compound; space group; theory; result
Co1 Cr2 O6 Ti1; #146; hybrid DFT (HSE06); "magnitude of the largest Co magnetic moment within atomic spheres 2.55 μB; magnitude of the largest Cr magnetic moment within atomic spheres 2.49 μB"
Cu2 F6 Fe1; #14; r²SCAN+U; "max. atomic-sphere spin moment ms 3.49 μB; energy difference E_non-AM − EAM between the most stable non-altermagnetic and altermagnetic orders -6.8 meV per magnetic atom"
Li2 Na2 Ni1 O6 Te1; #5; r²SCAN+U; cell volume per atom 10 A^3/atom
Ni2 Sn1 V1; #12; DFT (r2SCAN); "Sn 5p orbital occupancy per atom 3.3; tin 5p band centre (filled states only, Fermi level at zero) -4.41 eV"
Co1 In1 Mg1; #47; r²SCAN + spin-orbit coupling; "orbital moment of Co for c-axis magnetisation 0.097 μB; cobalt orbital moment m_orb for S ∥ a 0.080 μB"
As1 Pt2 Y5; #140; DFT (r2SCAN); "unscreened Drude plasma frequency ħω_p 2.07 eV; lowest plasmon frequency 13.44 eV; −Re(ε)/Im(ε) at a wavelength of 633 nm 0.16; solar absorptance αs (opaque) 48 %; visible light transmittance of a 10 nm film 39 %; width of the hyperbolic region 0.00 eV"
H2 O6 P2 Rb1 V1; #36; hybrid DFT (HSE06); calculated direct gap Eg^dir 2.95 eV
Ag3 Hf2 Pd1; #99; DFT (r2SCAN); "Hf 5d partial density of states at the Fermi level per eV per Hf atom 0.49; Pd 4d partial density of states at the Fermi level per eV per Pd atom 0.090; Ag 4d partial density of states at the Fermi level per eV per Ag atom 0.025"
Ca3 Rh1 Sr1; #6; DFT (r2SCAN); bulk elastic modulus 22 GPa
P2 S1 Sc3; #164; DFT (r2SCAN); "reflectance at 450 nm 35 %; reflectance at 550 nm 31 %; reflectance at 633 nm 30 %; reflectance at 650 nm 29 %"
C15H12ClNO2; #5; r²SCAN+rVV10; "C 2p orbital occupancy per atom 2.7; centre of gravity of the occupied C 2p states with respect to the top of the valence band -4.71 eV; H 1s orbital occupancy per atom 0.7; centre of gravity of the occupied H 1s states with respect to the top of the valence band -5.52 eV; O 2p orbital occupancy per atom 4.5; centre of gravity of the occupied O 2p states with respect to the top of the valence band -3.67 eV"
C13H23BN2; #4; r²SCAN+rVV10 shifted to the HSE06 gap; "direct optical absorption onset E_onset at 1 μm⁻¹ 5.27 eV; calculated absorption onset relative to the band gap 0.05 eV; direct optical absorption onset E_onset at 10 μm⁻¹ 5.33 eV; absorption coefficient at 589 nm from direct transitions 0.00 per μm; ideal solar cell efficiency for a 0.5 μm thick absorber with direct absorption only 0.0 %"
Al1 B2 Mn2 O8 Y1; #7; r²SCAN+U; "electron DOS effective mass 0.52 m_e; NC (300 K) 9.4e+18 cm^-3; spacing of the two lowest conduction bands in the spin channel of the CBM 0.46 eV; effective mass (holes) 15 m_e; valence-band density-of-states effective mass 9.2 m_e; valence band effective density of states Nv at 300 K 7e+20 cm^-3"
YWFe6Co5; Imm2; DFT (r2SCAN); net magnetic moment μ 1.8 μB/atom
Ge5 Pt2 Y5; #12; DFT (r2SCAN); "unscreened Drude plasma frequency ħω_p 2.63 eV; minimum unscreened plasma energy over polarizations 1.67 eV; lowest plasmon frequency 14.75 eV; solar absorptance αs (opaque) 47 %; visible light transmittance of a 10 nm film 32 %; width of the hyperbolic region 0.00 eV"
Cr2RhIr5; Amm2; DFT (r2SCAN); magnetic moment at the Rh site -0.33 μB